Calculated properties

crystal & symmetry & system & theory & result \\
\hline
aluminium nitride & - & Si$_{Al}$–Zr$_{Al}$ pair, charge 0, spin 1, about C1 symmetry, nucleus: Al with 4 N at 1.84 to 1.91 Å, 3.19 Å from the atom with the most spin & PBEsol on HSE06 geometries & spin-up minus spin-down electron count in the atom's Voronoi cell 0.011 electrons \\
monoclinic zirconium(IV) oxide & P2$_1$/c, No. 14 & Co$_{Zr}$ defect, charge 0, spin 5/2, about C1 symmetry, nucleus: Co with 6 O at 1.84 to 2.15 Å, part of the defect and with the most spin & DFT-HSE06 & spin-up minus spin-down electron count in the atom's Voronoi cell 3.202 electrons; s-projected spin magnetization within the atom's PAW sphere 0.002 electrons; local p-channel spin population (PAW-sphere projection) 0.007 electrons; d-projected spin magnetization within the atom's PAW sphere 3.159 electrons \\